Simulation summary

crystal & space group & theory & result \\
\hline
PtBi$_{4}$ & I4$_{1}$/a & r2SCAN+rVV10 & avg. Bader charge (Pt) -0.96 e; avg. Bader charge (Bi) 0.24 e \\
Pt$_{6}$In$_{2}$BP & I4mm & r2SCAN & DOS(E$_{F}$) (with SOC) 0.32 per eV per atom \\
Y$_{6}$Ge$_{2}$SiTe$_{3}$ & C2/m & HSE06 & theoretical electronic band gap 0.0 eV \\
Ba2GaSn3 & Pmm2 & r2SCAN & Drude plasma frequency 3.85 eV; rms Fermi velocity ⟨v_F²⟩^(1/2) 5.85 ×10⁵ m/s; ρ·λ 20.9 ×10⁻¹⁶ Ω m²; ω$_{p}$,min 2.44 eV; Drude plasma energy (maximum over directions) 4.92 eV; ρ$_{0λ}$ along the best axis 13.8 ×10⁻¹⁶ Ω m² \\
Ca3PbTe4 & Pmmm & r2SCAN+rVV10 & effective electron mass in the b direction 0.059 m_e; m$_{e}$* along a 2.4 m_e; c-axis electron effective mass 11 m_e \\
PdInGa$_{5}$ & P4/mmm & r2SCAN & first-neighbor distance r(Pd–Ga) 2.59 angstrom; first-neighbor distance r(In–Ga) 2.91 angstrom \\
TiTaRhAu & P4mm & r2SCAN & avg. Bader charge (Ti) 1.29 e; avg. Bader charge (Ta) 0.57 e; avg. Bader charge (Rh) -0.85 e; avg. Bader charge (Au) -1.01 e \\
ZnTeO4 & C2/c & r2SCAN & oxygen 2p occupation number per atom 5.1; occupied O 2p band centre relative to the VBM -2.53 eV \\